DFT results

Q: What does rev-vdW-DF2//r2SCAN+rVV10 give for the etch step (*O)2SiF2 + HCl(g) → (*O)SiClF2 + *OH (HCl breaking the Si-O back bond; once the site has reacted with 1 HF) on low-cristobalite SiO2(101) surface with 4.9 F per 100 Å² (cell area 1.63 nm²) (remark: not checked against measurements)?
A: The initial-state adsorption energy E_ad (negative for binding) is -0.19 eV, the energy change on forming the product from the separated reactants is 0.34 eV and the reaction energy ΔE at the best site identified (product minus isolated reactants) is -0.02 eV.

Task: estimate the RPBE//r2SCAN+rVV10 result for the etch step (*Si)2(*SiH)SnF + HF(g) → (*Si)(*SiH)SnF2 + *SiH (HF breaking the Sn-Si back bond; Sn in place of the reacting Si atom) on (2×1) Si(100) with one hydrogen atom chemisorbed on each atom of the surface dimers (cell area 1.18 nm²) (remark: not checked against measurements).
Answer: initial-state adsorption energy E_ad (negative for binding) -0.26 eV and energy change on forming the product from the separated reactants 0.28 eV